Computed values

formula & space group & system & method & result & expt. \\
\hline
rhombohedral Au2Nb4N3 & R-3m & - & revTPSS & density 11.57 g/cc; density of states at the Fermi energy 0.34 per eV per atom & - \\
trigonal Mg9Sb2AsN3 & P-3m1 & - & r2SCAN+rVV10 & density 4.06 g/cc; decomposition energy (negative if stable) 6 meV/atom; atomisation energy per atom 3.45 eV/atom & - \\
tetragonal yttrium monosilicide (YSi) & I41/amd & - & r2SCAN+rVV10 & density 4.50 g/cc; decomposition energy (negative if stable) 44 meV/atom; atomisation energy per atom 5.46 eV/atom; density of states at the Fermi energy 0.47 per eV per atom & YSi (Cmcm): density 4.53 g/cm³ (X-ray) \\
tetragonal TlAg2AlS4 & I-4 & - & r2SCAN+rVV10 & density 5.18 g/cc; decomposition energy (negative if stable) 28 meV/atom; atomisation energy per atom 3.64 eV/atom & - \\
monoclinic BaCeTiN3 & P21/c & - & DFT-r2SCAN & density 5.83 g/cc; decomposition energy (negative if stable) 11 meV/atom; atomisation energy per atom 5.75 eV/atom & - \\
orthorhombic Mn4AlB5 & Cmcm & - & DFT-r2SCAN & density 5.63 g/cc; decomposition energy (negative if stable) 19 meV/atom; atomisation energy per atom 5.13 eV/atom; density of states at the Fermi energy 0.36 per eV per atom & - \\
monoclinic Cu2Au3Al12Si & C2/m & - & DFT-r2SCAN & density 5.73 g/cc; decomposition energy (negative if stable) 16 meV/atom; atomisation energy per atom 3.95 eV/atom; density of states at the Fermi energy 0.22 per eV per atom & - \\
PaCoSn & F-43m & - & DFT-r2SCAN & density 10.63 g/cc; decomposition energy (negative if stable) -58 meV/atom; atomisation energy per atom 5.18 eV/atom & - \\
rhombohedral BaSrPt & R-3m & - & rev-vdW-DF2 & density 5.76 g/cc; decomposition energy (negative if stable) 33 meV/atom; density of states at the Fermi energy 0.38 per eV per atom & - \\
BiFeCl4 & C2/m & - & DFT-r2SCAN & density 4.05 g/cc; decomposition energy (negative if stable) 71 meV/atom; atomisation energy per atom 3.01 eV/atom & - \\
monoclinic AlRh2S4 & C2/m & - & r2SCAN+rVV10 & density 5.26 g/cc; decomposition energy (negative if stable) 129 meV/atom; atomisation energy per atom 4.68 eV/atom; density of states at the Fermi energy 0.30 per eV per atom & - \\
orthorhombic ordered GaSb0.125As0.875 & Pmn21 & - & DFT-r2SCAN & density 5.32 g/cc; decomposition energy (negative if stable) 25 meV/atom; atomisation energy per atom 3.22 eV/atom & - \\
rhombohedral bismuth sulfate (Bi2(SO4)3) & R-3 & - & DFT-r2SCAN & density 4.07 g/cc; decomposition energy (negative if stable) 25 meV/atom; atomisation energy per atom 4.24 eV/atom & Bi2(SO4)3 (phase not stated): density 5.08 g/cm³ \\
triclinic Li2Y14IrO14I7Br12 & P-1 & - & DFT-r2SCAN & density 4.82 g/cc; atomisation energy per atom 5.42 eV/atom & - \\
K2Ni2Si2O7 & C2/m & - & r2SCAN+U & density 3.37 g/cc; decomposition energy (negative if stable) 63 meV/atom & - \\
hexagonal Ti2AlO & P63/mmc & non-spin-polarized & DFT-r2SCAN & density 4.50 g/cc; atomisation energy per atom 5.55 eV/atom; density of states at the Fermi energy 0.596 per eV per atom & - \\
CaAl2Si2-type BaMg2As2 & - & - & DFT-r2SCAN & density 4.13 g/cc; decomposition energy (negative if stable) -123 meV/atom; atomisation energy per atom 3.39 eV/atom & - \\
monoclinic Ca4PBr5 & P21/m & - & r2SCAN+rVV10 & density 3.24 g/cc; decomposition energy (negative if stable) 37 meV/atom; atomisation energy per atom 4.07 eV/atom & - \\
cubic AgTcO3 & F-43m & - & DFT-r2SCAN & density 6.42 g/cc; atomisation energy per atom 4.63 eV/atom; density of states at the Fermi energy 0.212 per eV per atom & - \\
monoclinic Rb2GdScO4 & P2/c & - & DFT-r2SCAN & density 5.62 g/cc; decomposition energy (negative if stable) 22 meV/atom; atomisation energy per atom 5.49 eV/atom & - \\
NaBa2AlO4 & P213 & - & DFT-r2SCAN & density 4.68 g/cc; decomposition energy (negative if stable) 39 meV/atom; atomisation energy per atom 5.27 eV/atom & - \\
tetragonal cerium niobate & - & - & r2SCAN+U & density 5.94 g/cc; decomposition energy (negative if stable) -77 meV/atom & - \\
Mg2SeS & P4/mmm & - & DFT-r2SCAN & density 3.49 g/cc; decomposition energy (negative if stable) 21 meV/atom; atomisation energy per atom 3.78 eV/atom & - \\
trigonal Li4Ag19GaBr24 & P3m1 & - & r2SCAN+D4 & density 5.01 g/cc; decomposition energy (negative if stable) 88 meV/atom & - \\
monoclinic Cu3Mg2SbO6 & C2/m & - & DFT-r2SCAN & density 5.35 g/cc; decomposition energy (negative if stable) -23 meV/atom; atomisation energy per atom 4.58 eV/atom & - \\
WC-type tantalum carbide & - & - & DFT-r2SCAN & density 13.87 g/cc; atomisation energy per atom 8.01 eV/atom; density of states at the Fermi energy 0.38 per eV per atom & TaC (B1, Fm-3m): cohesive energy 1635 kJ/mol; TaC (face-centred cubic, Fm-3m): density 14.3 g/cm³ \\
hexagonal KZnSiO2(BO3) & P65 & non-spin-polarized & DFT-r2SCAN & density 2.26 g/cc; atomisation energy per atom 5.41 eV/atom & - \\
cubic CsRbNaTlF6 & F-43m & - & DFT-r2SCAN & density 5.28 g/cc; decomposition energy (negative if stable) 2 meV/atom; atomisation energy per atom 3.67 eV/atom & - \\
rhombohedral ZrV(BO3)2 & R-3 & - & DFT-r2SCAN & density 4.26 g/cc; decomposition energy (negative if stable) 40 meV/atom; atomisation energy per atom 6.84 eV/atom & - \\
CaHfSb2 & R-3m & - & DFT-r2SCAN & density 6.85 g/cc; atomisation energy per atom 4.30 eV/atom; density of states at the Fermi energy 0.176 per eV per atom & - \\
tetragonal PtCu2Be9 & P-4m2 & - & DFT-r2SCAN & density 6.22 g/cc; decomposition energy (negative if stable) 58 meV/atom; atomisation energy per atom 4.23 eV/atom; density of states at the Fermi energy 0.12 per eV per atom & - \\
rhombohedral Sc4NbC4Br & R-3m & - & DFT-r2SCAN & density 4.76 g/cc; decomposition energy (negative if stable) 41 meV/atom; atomisation energy per atom 6.33 eV/atom; density of states at the Fermi energy 0.15 per eV per atom & - \\